Q: What does DFT (r2SCAN) give for orthorhombic LuAc2SbO7 [Imma, #74]?
A: The nearest neighbours (Sb–O) is 2.00 Å, the nearest neighbours (Lu–O) is 2.21 Å and the nearest neighbours (Ac–O) is 2.36 Å.

Task: estimate the DFT (r2SCAN) result for rhombohedral Ca4Zn3Ge [R-3m, #166].
Answer: mean Bader charge (Ca) 1.31 e, mean Bader charge (Zn) -1.11 e and mean Bader charge (Ge) -1.89 e

Q: What does DFT (r2SCAN) give for tetragonal GdNiSb2 [P4/nmm, #129]?
A: The mean Bader charge (Gd) is 1.56 e, the mean Bader charge (Ni) is -0.37 e and the mean Bader charge (Sb) is -0.60 e.

Task: estimate the r2SCAN+rVV10 result for triclinic ZnGaAlTe2Se2 [P1, #1].
Answer: energy of formation -0.67 eV/atom

Task: estimate the DFT (r2SCAN) result for monoclinic TlLaW2O8 [C2/m, #12].
Answer: electron density of states mass 6.8 m_e, effective density of conduction states at 300 K 4.4e+20 per cm³, distance to the next conduction band 0.01 eV, hole mass 1.9 m_e, hole density of states mass 3.9 m_e and effective density of valence states at 300 K 1.9e+20 per cm³

Task: estimate the r2SCAN+rVV10 result for C14H8CuF4N4O4 [P-1].
Answer: elastic constant (C24) -1.4 GPa, elastic constant (C25) 0.0 GPa, elastic constant (C26) 14.6 GPa, elastic constant (C34) -12.2 GPa, elastic constant (C35) 4.0 GPa and elastic constant (C36) -7.2 GPa

Q: What does r2SCAN+rVV10 shifted to the HSE06 gap give for monoclinic Cs2Ce2MgSe6 [C2/m, #12]?
A: The refractive index at 589 nm (perpendicular to the ab plane) is 2.46, the refractive index at 589 nm (along b) is 3.12 and the refractive index at 589 nm (along a) is 3.14.

Q: What does r2SCAN+rVV10 give for triclinic C17H16BrClN2Pt [P-1, #2]?
A: The volume is 10.8 Å³/atom.

Q: What does DFT (r2SCAN) give for tetragonal TmCoIn5 [P4/mmm, #123]?
A: The interband ε2 (0.5 eV) is 39, the interband ε2 (0.75 eV) is 36, the interband ε2 (1 eV) is 29, the interband ε2 (1.25 eV) is 27, the interband ε2 (1.5 eV) is 26 and the interband ε2 (2 eV) is 38.

Q: What does DFT (r2SCAN) give for monoclinic Sr3In2Ge4 [C2/m, #12]?
A: The field gradient Vzz (In) is 9.72 ×10²¹ V/m², the field gradient's asymmetry (In) is 0.63, the quadrupole coupling size (In) is 181 MHz and the highest NQR line (In) is 29.2 MHz.

Q: What does DFT (r2SCAN) give for monoclinic NiIr2 [Cm, #8]?
A: The mean Bader charge (Ni) is 0.33 e and the mean Bader charge (Ir) is -0.17 e.

Q: What does GW (G0W0 from r2SCAN) give for rhombohedral Sr3MgPdO6 [R-3c, #167]?
A: The calculated band gap is 4.44 eV.

Q: What does DFT (r2SCAN) give for tetragonal ScMgIn2 [P4/mmm, #123]?
A: The wavelength (dip in reflectance) is 400 nm and the reflectance (dip in reflectance) is 49 %.

Q: What does DFT (r2SCAN) give for Y4NiGa3 [Pmm2]?
A: The magnetisation is 0.023 T and the spin polarisation at Fermi level is 1 %.

Q: What does DFT (r2SCAN) give for orthorhombic YAu5Al2 [Immm, #71]?
A: The nearest neighbours (Au–Al) is 2.47 Å and the nearest neighbours (Y–Au) is 3.18 Å.

Q: What does DFT (r2SCAN) give for La5Co2Al2 [Pbam]?
A: The mean Bader charge (La) is 0.79 e, the mean Bader charge (Co) is -1.54 e and the mean Bader charge (Al) is -0.45 e.

Task: estimate the r2SCAN + spin-orbit coupling result for monoclinic C7H7ClO2S [P2_1/c, #14].
Answer: valence spin splitting 0.00 meV, valence spin splitting coefficient α 0.00 eV Å, conduction spin splitting 0.00 meV and conduction spin splitting coefficient α 0.00 eV Å

Q: What does DFT (r2SCAN) give for rhombohedral Ba3Pt8Ag [R3m, #160]?
A: The states at the Fermi level per eV per atom of its element (Ba 5d) is 0.33, the states at the Fermi level per eV per atom of its element (Pt 5d) is 0.58 and the states at the Fermi level per eV per atom of its element (Ag 4d) is 0.023.

Q: What does DFT (r2SCAN) give for triclinic Ba3SrSi8O8N8 [P1, #1]?
A: The electron mass (along b) is 0.62 m_e and the electron mass (along a) is 1.0 m_e.

Task: estimate the hybrid DFT (HSE06) result for tetragonal Ga2SbP [I-42d, #122].
Answer: calculated band gap 1.60 eV

Q: What does DFT (r2SCAN) give for tetragonal Sr2ScPt4Ge3 [P-4m2, #115]?
A: The states at the Fermi level is 0.43 per eV per atom.

Task: estimate the DFT (r2SCAN) result for Hg [R-3m].
Answer: interband ε2 (0.5 eV) 0.00, interband ε2 (0.75 eV) 0.21, interband ε2 (1 eV) 2.0, interband ε2 (1.25 eV) 3.6, interband ε2 (1.5 eV) 4.5 and interband ε2 (2 eV) 6.9

Task: estimate the DFT (r2SCAN) result for hexagonal YPdSn [P-62m, #189].
Answer: volume 22.0 Å³/atom

Task: estimate the DFT (r2SCAN) result for tetragonal MgNb2Ru3 [P4/mmm, #123].
Answer: quadrupole coupling size (Nb) 25.3 MHz and highest NQR line (Nb) 4.21 MHz

Task: estimate the DFT (r2SCAN) result for rhombohedral Na4YSc3Se8 [R-3m, #166].
Answer: energy of formation -1.87 eV/atom

Task: estimate the DFT (r2SCAN) result for triclinic Ba4La3F17 [P1, #1].
Answer: mean Bader charge (Ba) 1.74 e, mean Bader charge (La) 2.37 e and mean Bader charge (F) -0.83 e

Task: estimate the DFT (r2SCAN) result for monoclinic Na2TmSbS4 [P2/m, #10].
Answer: electron mass (along b) 0.22 m_e, electron mass (at 2° from a) 0.45 m_e and electron mass (at 2° from the normal to the ab plane) 2.5 m_e

Q: What does DFT (r2SCAN) give for tetragonal SrIr2Ga2B [P4/mmm, #123]?
A: The interband ε2 (3 eV) is 13 and the interband ε2 (5 eV) is 9.5.

Task: estimate the DFT (r2SCAN) result for La2Pt4Zn3Ga [P-4m2].
Answer: colour CIELAB (L*) 76, colour CIELAB (a*) 9, colour CIELAB (b*) 1 and colour CIELAB (C*) 9

Q: What does r2SCAN shifted to the HSE06 gap + spin-orbit coupling give for Cs3Rb2NpS6 [C2/m]?
A: The calculated onset above band gap is 0.01 eV, the onset of direct absorption at 10 per μm is 2.41 eV, the direct absorption at 589 nm is 0.76 per μm and the efficiency of an ideal solar cell 0.5 μm thick by direct absorption is 24.5 %.

Task: estimate the DFT (r2SCAN) result for Na2TlSbF6 [R3].
Answer: field gradient Vzz (Tl) -0.47 ×10²¹ V/m², field gradient's asymmetry (Tl) 0.00, field gradient Vzz (Sb) -25.0 ×10²¹ V/m², field gradient's asymmetry (Sb) 0.00, quadrupole coupling size (Sb) 328 MHz and highest NQR line (Sb) 98.4 MHz

Q: What does DFT (r2SCAN) give for hexagonal CoAl2 [P-62m, #189]?
A: The interband ε2 (3 eV) is 16 and the interband ε2 (5 eV) is 16.